DFT results

Compound & Case & Theory & Remark & Result \\
\hline
reaction (CH$_{3}$)$_{3}$CNH$_{2}$* → CH$_{3}$C(CH$_{2}$)(CH$_{3}$)NH$_{2}$* + H* on Ru(0001) precovered with 0.6 p-cymene per nm² & 1.59 nm² cell, cymene: p-cymene & r2SCAN+rVV10//rev-vdW-DF2 & the same calculation in rev-vdW-DF2 missed its lab check on clean surfaces' barriers; any barrier to entering the layer is left out & transition-state energy relative to the gas-phase reactant -0.78 eV \\
the reaction MoO2F2* → MoO2F* + F* on Mo(110) precovered with 10.7 F per nm² & 1.12 nm² cell & r2SCAN+rVV10//rev-vdW-DF2 & the same calculation in rev-vdW-DF2 missed its lab check on clean surfaces' barriers; the layer has a lower arrangement that the search missed; the saddle has no imaginary mode on a rigid slab; the layer rearranges into a higher form than its reference, and a lower one may exist; an earlier saddle may be higher; the top lies below the separated reactants or products & transition-state energy relative to the gas-phase reactant -3.66 eV; ΔE$_{TS}$ relative to the clean surface (gas-phase reference for both) 0.45 eV \\
reaction Rh(cod)(Cp)* → Rh(Cp)* + cod* on Rh(211) precovered with 11.2 H per nm² & 1.78 nm² cell, cod: 1,5-cyclooctadiene & optB88-vdW//rev-vdW-DF2 & the same calculation in rev-vdW-DF2 missed its lab check on clean surfaces' barriers; DFT didn't follow the whole path & transition-state energy relative to the gas-phase reactant -0.49 eV \\
the reaction HI* → H* + I* on Ir(111) precovered with 1.9 (Cp) per nm² & 1.61 nm² cell & RPBE//rev-vdW-DF2 & the layer has a lower arrangement that the search missed; counts from the reactant's rearranged layer; the top may be too high, as its layer is in a higher form than the reactant's; any barrier to entering the layer is left out; the saddle is mainly another motion than the bond's breaking & transition-state energy relative to the gas-phase reactant 0.39 eV \\